We ran PBE0-D3(BJ)//ωB97X-D3(BJ) on the gas-phase dissociative electron attachment e⁻ + NEtMe2 → (CH3)2NCHCH3 + H⁻ (parent molecule: ethyldimethylamine) (remark: not checked against measurements) and found that its 0 K thermochemical threshold energy is 3.09 eV.

When the gas-phase dissociative ionization e⁻ + GaMeF2 → GaMeF⁺ + F + 2 e⁻ is calculated with r²SCAN-D4//ωB97X-D3(BJ) (remark: not checked against measurements), the 0 K thermochemical threshold energy is 12.81 eV.

When the ion-pair process e⁻ + FeCl(CO)$_{4}$ → [FeCl(CO)$_{3}$]⁻ + [CO]⁺ + e⁻ (gas phase) is calculated with ωB97M-V//ωB97X-D3(BJ) (remark: not checked against measurements; the double hybrid and the other functionals disagree), the 0 K thermochemical threshold energy is 12.57 eV.

We ran CCSD(T)//ωB97X-D3(BJ) on the formation of the NbOBr⁺/O⁻ ion pair in electron collisions with free NbO$_{2}$Br molecules (remark: not checked against measurements; some of this molecule's thresholds have a large triples correction) and found that its 0 K thermochemical threshold energy is 13.24 eV.